DFT results

formula & symmetry & functional & result & lab value \\
\hline
La6Mn4P4O7 & Cm, no. 8 & DFT-r2SCAN & calculated bandgap energy 0.8 eV & - \\
wurtz-stannite AgCd2GaS4 & - & DFT-r2SCAN & calculated minimum direct band gap 1.59 eV & optical gap = 2.15 eV (orthorhombic, 300 K) \\
Pb2CuO2Cl2 & I4/mmm & r2SCAN+rVV10 & calculated bandgap energy 0.8 eV & - \\
La2WO6 & C2/c, no. 15 & DFT-PBE & ΔEf -3.0 eV/atom & La2WO6 (phase not stated): formation enthalpy = -3.233 eV/atom \\